Formula	System	Functional	Remark	Result
hydroxylated (-111) surface of monoclinic HfO2 with 2.3 terminal OH/nm² and 2.3 bridging OH/nm²	band of the bend of OH bonded to two Hf (mixed with the Hf-O stretch of OH bonded to two Hf; the 2nd highest in wavenumber of 3 such; one mode per cell) at the reacting site before the step O-HfCl3* + H2O → O-HfCl2(OH)* + HCl (earlier: HfCl4 binds at O-H and loses Cl as HCl), A_cell = 1.3 nm²	r²SCAN+rVV10	not checked against measurements; less sure, as it couples to atoms that were held	I_IR per cell (E ⊥ surface) 0.2 km/mol
a-SiO2 with 4.1 F/nm²	ligand transfer F* + Al(CH3)3 → CH3* + AlF(CH3)2, which hands CH3 to a top Si atom (originally bonded to 3 O and 1 F), A = 1.45 nm² per surface cell	rev-vdW-DF2//r²SCAN+rVV10	r2SCAN+rVV10 missed its lab check on barriers; one patch of a glass that a learned potential made	E_a from the adsorbed state 0.87 eV; transition state energy with respect to the separated reactants 0.34 eV; backward barrier from the adsorbed product state 1.66 eV; effective activation energy E_a,eff (largest uphill climb from any state to a later one, desorption included) 0.87 eV